Computed values

When tetragonal Y7Ru2Rh4Cl2 [I4/mmm] (wavelength: 633, thickness: 10) is calculated with r2SCAN+rVV10, the chroma √(a*² + b*²) is 7, the solar absorptance αs (flat surface) is 45 %, the visible light transmittance of a film 10 nm thick is 44 %, the spectral width of the hyperbolic region is 0.00 eV and the absolute reflectance anisotropy between polarizations at 633 nm is 6 points.

When tetragonal YAu2Si2 [I4/mmm] (wavelength: 633, thickness: 10) is calculated with DFT-PBE, the chroma √(a*² + b*²) is 1, the solar absorptance αs (flat surface) is 43 %, the visible light transmittance of a film 10 nm thick is 21 %, the spectral width of the hyperbolic region is 0.00 eV and the absolute reflectance anisotropy between polarizations at 633 nm is 3 points.